{"compound": "tetragonal AgNbLa₂", "space_group": "P4/nmm", "method": "r2SCAN", "remark": "the magnetic order is undecided", "site magnetic moment (max.) [μ_B]": 0.33, "magnetisation μ0M [T]": 0.06, "magnitude of the spin polarization at the Fermi level [%]": 3, "energy advantage of parallel spin alignment over the best alternative arrangement [meV per magnetic atom]": 0.0}